PET-OMAD-S (machine-learned potential) run on tetragonal Hf₂CN in P4/mmm, #123 finished: E_mix (ref. HfN and HfC, both Fm-3m) = -77.65 meV atom⁻¹
PET-OMAD-S (machine-learned potential) run on cubic Hf₄CN₃ in Pm-3m, #221 finished: E_mix (ref. HfN and HfC, both Fm-3m) = -51.66 meV atom⁻¹
SCAN run on orthorhombic Hf₃CN₂ in Immm, #71 (remark: doubtful: it includes the strain energy of another functional's geometry) finished: E_mix (ref. HfN and HfC, both Fm-3m) = -66.08 meV atom⁻¹